| compound | space group | theory | unscreened plasma frequency [eV] | v_F,rms [×10⁵ m/s] | figure of merit ρ_0λ [×10⁻¹⁶ Ω m²] | minimum plasma frequency [eV] | max. plasma freq. [eV] | resistivity scaling figure of merit ρλ for the best axis [×10⁻¹⁶ Ω m²] |
|---|---|---|---|---|---|---|---|---|
| intermetallic La2Ru2Cu | Immm | r2SCAN meta-GGA | 3.67 | 4.54 | 17.9 | 2.91 | 4.64 | 11.9 |
| lanthanum indium telluride (La2InTe) | Pmmm | r²SCAN+rVV10 | 3.04 | 4.24 | 23.9 | 2.54 | 3.37 | 20.2 |
| intermetallic Ba2Pd5Ga3 | Ibam | r2SCAN meta-GGA | 2.96 | 4.40 | 27.1 | 2.26 | 3.31 | 22.8 |
| intermetallic Sc4CoRh2Ga | R-3m | r2SCAN meta-GGA | 2.43 | 2.92 | 26.4 | 1.77 | 2.70 | 21.6 |
| Pd13Al2 | P-1 | r2SCAN meta-GGA | 3.72 | 2.57 | 11.7 | 3.30 | 4.17 | 9.62 |
| intermetallic Cr5Ga | Cmmm | r2SCAN meta-GGA | 0.77 | 2.94 | 291 | 0.49 | 1.13 | 176 |
| strontium aluminum germanide (SrAl2Ge2) | P-3m1 | r2SCAN meta-GGA | 0.81 | 3.37 | 270 | 0.48 | 0.94 | 211 |
| Ba2PtAu6Zn | C2/m | r2SCAN meta-GGA | 3.59 | 5.47 | 23.3 | 2.82 | 4.12 | 19.5 |
| Hf5TaSi4 | P4/m | r2SCAN meta-GGA | 3.70 | 4.22 | 15.7 | 3.67 | 3.77 | 15.2 |
| niobium nickel germanide (Nb2Ni3Ge) | P63/mmc | r2SCAN meta-GGA | 3.11 | 3.13 | 16.9 | 2.80 | 3.66 | 13.0 |
| intermetallic LaSc5Zn6 | Immm | r2SCAN meta-GGA | 2.91 | 2.68 | 17.5 | 2.67 | 3.07 | 15.3 |
| Y8SbP3Te4 | R-3m | r²SCAN+rVV10 | 3.26 | 5.78 | 27.8 | 2.41 | 3.61 | 22.8 |